{"compound": "Ge2S3Te", "space_group": "No. 156", "method": "r2SCAN+rVV10", "cell length a [Å]": 3.442, "unit cell dimension c [Å]": 12.71, "calculated density [g/cm³]": 4.699, "avg. NN distance rNN [Å]": 2.509}
{"compound": "Cd2Hg2ZnSe5", "space_group": "No. 160", "system": "+2.4% biaxial (10-10) strain at constant perpendicular cell length", "method": "PET-OMat-S (machine-learned potential)", "E_strain [meV/atom]": 10.18, "half-trace of the in-plane stress tensor (compression negative) [GPa]": 2.216}
{"compound": "Mg2Y2AgAu3", "space_group": "No. 107", "method": "LDA", "DOS within ~0.2 eV of EF [states/eV per atom]": 0.511}
{"compound": "VSnS2Se2", "space_group": "No. 164", "method": "LDA", "magnetic moment per atom [μ_B/atom]": 0.2}
{"compound": "Na2CdSiSe2Te2", "space_group": "C2", "method": "SevenNet-0+D3(BJ) (machine-learned potential)", "enthalpy of formation [eV atom⁻¹]": -0.6}
{"compound": "Ga3Al3P5As", "space_group": "No. 156", "method": "rSCAN", "reciprocal of the direction-averaged inverse hole effective mass [m_0]": 0.354}
{"compound": "Li2SiF6", "space_group": "No. 162", "method": "r²SCAN", "direction-averaged lattice contribution to the thermal conductivity at 300 K [W/(m·K)]": 4.607, "phonon thermal conductivity κph in the plane normal to c at 300 K [W/(m·K)]": 4.062, "phonon thermal conductivity along the c-axis at 300 K [W/(m·K)]": 5.698, "average κL at 300 K (isotopically pure) [W/(m·K)]": 4.629}
{"compound": "YScInN3", "space_group": "Imm2", "system": "-1.5% biaxial strain in the (001) plane", "method": "PBEsol", "calculated Eg [eV]": 1.0}
{"compound": "PdNiGe2", "space_group": "Pmc21", "method": "HSE06", "DOS within ~0.2 eV of EF [states/eV per atom]": 0.203}
{"compound": "Co2NiSn4", "space_group": "No. 166", "method": "MACE-MPA-0 (machine-learned potential)", "arithmetic mean of the Voigt and Reuss shear moduli [GPa]": 39.69, "Hill Young's modulus EH [GPa]": 105.2, "elastic stiffness constant C11 [GPa]": 148.5, "elastic stiffness constant C12 [GPa]": 82.60, "elastic stiffness constant C13 [GPa]": 79.23, "elastic stiffness constant C33 [GPa]": 125.1}
{"compound": "HfTiTa2Ge2", "space_group": "No. 107", "method": "r²SCAN", "DOS within ~0.4 eV of EF [states/eV per atom]": 0.494}
{"compound": "Al4NSb3", "space_group": "No. 121", "system": "+3% axial strain in the [110] direction", "method": "r2SCAN+SOC", "atomic volume [Å3/atom]": 23}
{"compound": "KInC2O6", "space_group": "R-3", "method": "PBEsol", "remark": "without LO-TO splitting", "maximum zone-center phonon frequency (no LO-TO splitting) [cm⁻¹]": 1397}
{"compound": "Rb2KIrBr6", "space_group": "No. 225", "method": "AM05", "calculated Eg [eV]": 1.5}
{"compound": "Cs2TaSI5", "space_group": "No. 107", "method": "r2SCAN+rVV10+SOC", "remark": "doubtful", "electron band mass [m_0]": 0.88}
{"compound": "ScInS2", "space_group": "P63/mmc", "method": "r2SCAN+rVV10", "calculated minimum vertical band gap [eV]": 1.587}
{"compound": "Zr3Ti3CuSe2", "space_group": "No. 189", "method": "r²SCAN", "enthalpy of formation [eV atom⁻¹]": -0.8}
{"compound": "HfZrAuCu", "space_group": "Cmm2", "method": "r²SCAN", "calculated density [g/cm³]": 11.99, "avg. NN distance rNN [Å]": 2.810, "mean nearest-neighbour (NN) distance of zirconium for a coordination number of 14 [Å]": 3.130}
{"compound": "TiZrMoSi6", "space_group": "P2", "method": "HSE06", "remark": "doubtful: it includes the strain energy of another functional's geometry", "enthalpy of formation [eV atom⁻¹]": -0.5}
{"compound": "AgAsO3", "space_group": "R-3", "method": "GW (G0W0@r2SCAN)", "calculated Eg [eV]": 2.3}
{"compound": "MgIn2S4", "space_group": "No. 111", "method": "r²SCAN", "enthalpy of formation [eV atom⁻¹]": -1.0}
{"compound": "Ba2HFI2", "space_group": "No. 115", "method": "LDA", "atomic volume [Å3/atom]": 26}
{"compound": "MnP-type NiSi", "system": "-2% axial strain in the [100] direction", "method": "r²SCAN", "DOS within ~0.2 eV of EF [states/eV per atom]": 0.231, "E_strain [meV/atom]": 2.595, "uniaxial stress (tension positive) [GPa]": -3.512}
{"compound": "YVN2", "space_group": "P63/mmc", "system": "on the lattice of YNbN2", "method": "PET-OMat-S (machine-learned potential)", "wavenumber of the lowest-lying optical phonon at the Brillouin zone centre (negative if imaginary) [cm⁻¹]": 73.07}
{"compound": "Ta3VCr8", "space_group": "No. 115", "method": "PBEsol", "wavenumber of the lowest-lying optical phonon at the Brillouin zone centre (negative if imaginary) [cm⁻¹]": 110.0}
{"compound": "Ba2AuAl2", "space_group": "No. 166", "method": "optB86b-vdW", "remark": "doubtful", "DOS within ~0.2 eV of EF [states/eV per atom]": 0.928}
{"compound": "Sn2PbSTe2", "space_group": "No. 8", "method": "SOGGA", "atomic volume [Å3/atom]": 29}
{"compound": "Cs3AuO", "space_group": "No. 221", "method": "HSE06", "calculated minimum vertical band gap [eV]": 0.875}
{"compound": "LiAg2Si", "space_group": "No. 225", "method": "HSE06", "atomic volume [Å3/atom]": 15}
{"compound": "RbK2ScCl6", "space_group": "No. 148", "method": "PBEsol", "atomic volume [Å3/atom]": 31}
{"compound": "MgHfNi4", "space_group": "No. 216", "method": "r²SCAN", "cell length a [Å]": 6.777, "calculated density [g/cm³]": 9.339, "avg. NN distance rNN [Å]": 2.525}
{"compound": "BaIn2PbCl6", "space_group": "No. 146", "method": "HSE06", "wavenumber of the lowest-lying optical phonon at the Brillouin zone centre (negative if imaginary) [cm⁻¹]": 32.55}